Q: What does HSE06 on r2SCAN geometries give for an O atom (of a hydroxyl; neighbours Ga at 1.92 Å (which has 4 O), Ga at 1.92 Å (4 O); H at 0.983 Å; 0.98 Å from the defect) at interstitial H (charge -1; as a hydroxyl; nearest metals Ga at 2.3 Å, Ga at 2.4 Å, Ga at 3.0 Å, Ga at 3.0 Å and Ga at 3.1 Å) in amorphous InGaZnO4 of low density (5.53 g/cm³) (remark: such values missed their lab check; a learned potential made the glass; metals trap two of the electrons, and in HSE06 such forms are almost never as stable as charge +1; includes a lasting rearrangement of the glass)?
A: The ¹⁷O quadrupolar coupling constant C_Q is 7.38 MHz and the quadrupole asymmetry parameter η is 0.53.